compound; space group; theory; result
CoIrAl2O8; Immm; LDA+U; net magnetic moment μ 0.1 μ_B/atom
TaSiTe; P4/nmm; r2SCAN+D3(BJ); ΔEf -0.4 eV per atom
La3BiIn4O12; Pm; r²SCAN; ΔEf -2.5 eV per atom
Ca2C2At; C2/c; HSE06; calculated E_gap 0.0 eV